We ran HSE06 on MoCuO4-III (-3% (010) biaxial strain) (remark: not the ground state) and found that its largest spin moment on one atom is 0.768 μB, its energy relative to the unstrained cell is 12.62 meV/atom and its mean in-plane stress, positive in tension is -6.138 GPa.
We ran r²SCAN on MgCd2S2Te (P3m1) (at 3 GPa) and found that its calculated smallest direct gap is 0.630 eV.
When Cu3CsSSe (P3m1, no. 156) is calculated with MS0, the formation energy is -0.51 eV/atom.
We ran PBEsol on Al2In2Sc3N7 (R-3m, no. 166) (+1% (0001) biaxial strain) and found that its lowest optical phonon at the zone centre (negative if imaginary) is 73.13 cm⁻¹.
We ran HSE06+BSE on Lu2H2ClI3 (P3m1, no. 156) and found that its refractive index at 589 nm with excitons is 2.505.
We ran PET-OMAD-S (machine-learned potential) on B2NP (I-42d) and found that its bulk modulus is 233 GPa.
We ran optB88-vdW on In2Te (Cmcm, no. 63) (-1% (100) biaxial strain) and found that its density of states within about 0.2 eV of the Fermi level is 0.410 states/eV per atom.
We ran HSE06 on Hf2SnNbO8 (Cmm2) and found that its density of states within about 0.4 eV of the Fermi level is 0.168 states/eV per atom.